Simulation summary

crystal  case  functional  remark  change in work function on coating [eV]
adsorbate-free Cu(111) surface  ordered monolayer of the thiol C6HF5S (R-SH → RS* + ½ H2, R = pentafluorophenyl), 1-molecule cell, 3.04 molecules/nm²  optB88-vdW on rev-vdW-DF2 geometries  this kind of calculation missed its lab check; without the metal adatoms that real thiolates bind; such changes were mostly too negative; noisy by about 0.05 eV  0.30